DFT results

Crystal, System, Theory, Ir-N distance (new bond in the first product) [Å], Ir-N Mayer bond order (new bond in the first product), Hirshfeld charge on the Ir in the first product [e], Si-N distance (new bond in the second product) [Å], Si-N Mayer bond order (new bond in the second product), Hirshfeld charge on the Si in the second product [e]
gas-phase ligand exchange Ir(Me-amd)(CO)2 + SiH3N(CH3)2 → Ir(N(CH3)2)(CO)2 + SiH3N(C(CH3)(NCH3))(CH3), "Me-amd: N,N'-dimethylacetamidinate", ωB97X-D3(BJ), 1.91, 1.10, 0.06, 1.76, 1.14, 0.32